Simulation summary

Bi2CoTiO6 [P21/c] / r²SCAN+U shifted to the HSE06 gap / refractive index at long wavelengths 2.54 / electronic permittivity 6.44 / refractive index at 589 nm 2.67 / birefringence at long wavelengths 0.038 / birefringence at 589 nm 0.045 / Abbe number 15
Cs2NbTe3 [Cmcm] / r²SCAN+rVV10 shifted to the HSE06 gap / refractive index at long wavelengths 2.47 / electronic permittivity 6.12 / refractive index at 589 nm 2.69 / birefringence at long wavelengths 0.399 / birefringence at 589 nm 0.363 / onset of direct absorption at 1 per μm 1.67 eV